First-principles data

crystal	system	functional	remark	result
adsorbate-free Mo(110)	C atom (in C2H6N; bonded to 3 H and N; one of 2 alike) of reacted Mo(NtBu)2(NMe2)2 (split into C10H24MoN3 (on Mo) and C2H6N (on Mo)), adsorbate coverage of 0.65 per nm²	r²SCAN+rVV10	other products may be lower	bonded C–H distance 1.10 angstrom; bonded C–N distance 1.47 angstrom; Δz above the uppermost heavy atom of the adsorbate-free surface 2.8 angstrom
(101)-oriented α-cristobalite SiO₂ with a single-silanol surface concentration of 4.9 × 10¹⁴ cm⁻²	C atom (in C12H31AlN3; bonded to 3 H and C; 1.8 Å above the adsorbate-free surface's top heavy atom; one of 3 alike) of reacted Al(NEt2)3 (turned into C12H31AlN3 (with H from the slab, on O)), adsorbate coverage of 0.61 per nm²	r²SCAN+rVV10	other products may be lower	bonded C–H distance 1.09 angstrom; d(C–C) 1.52 angstrom
unpassivated silicon (100) in the p(2×2) tilted-dimer structure	C atom (bonded to 3 H and Si; one of 3 alike) of intact adsorbed SiMe3Cl, adsorbate coverage of 0.85 per nm²	r²SCAN+rVV10	at best metastable, as a reacted form is lower	bonded C–H distance 1.09 angstrom; bonded C–Si distance 1.85 angstrom; Δz above the uppermost heavy atom of the adsorbate-free surface 3.4 angstrom
Ru(0001) with a quarter monolayer of atomic oxygen adsorbed at hcp hollows in a (2×2) arrangement	C atom (in C9H15Pt; bonded to H, 2 C and Pt; one of 4 alike) of the adsorbed product of the step Pt(MeCp)Me3 → C9H15Pt* + H* (Pt(MeCp)Me3 dissociates at a C-H bond of the ring's methyl), adsorbate coverage of 0.99 per nm²	r²SCAN+rVV10	the product may have lower forms	bonded C–H distance 1.08 angstrom; length of the shortest carbon–carbon bond 1.41 angstrom; max. C-C bond distance 1.43 angstrom; bonded C–Pt distance 2.33 angstrom; Δz above the uppermost heavy atom of the adsorbate-free surface 2.3 angstrom
HfO₂(1̄11) (monoclinic, hydroxylated, 2.3 terminal OH nm⁻² + 2.3 bridging OH nm⁻²)	C atom (bonded to H and 2 C; one of 5 alike) of intact adsorbed aniline, adsorbate coverage of 0.76 per nm²	r²SCAN+rVV10	-	bonded C–H distance 1.09 angstrom; d(C–C) 1.39 angstrom; Δz above the uppermost heavy atom of the adsorbate-free surface 1.9 angstrom
hydroxylated (0001) surface of α-Al₂O₃ with a bridging OH density of 15.3 nm⁻²	C atom (bonded to 3 H and C; one of 4 alike) of intact adsorbed Hf(OEt)4, adsorbate coverage of 0.73 per nm²	r²SCAN+rVV10	-	bonded C–H distance 1.09 angstrom; d(C–C) 1.52 angstrom; Δz above the uppermost heavy atom of the adsorbate-free surface 3.5 angstrom
0.25 ML O(fcc)/Ir(111)-(2×2)	C atom (bonded to 3 H and N; one of 8 alike) of intact adsorbed Sn(NMe2)4, adsorbate coverage of 0.98 per nm²	r²SCAN+rVV10	partly dissociated, with a bond stretched by over 18%	bonded C–H distance 1.09 angstrom; bonded C–N distance 1.47 angstrom; Δz above the uppermost heavy atom of the adsorbate-free surface 1.7 angstrom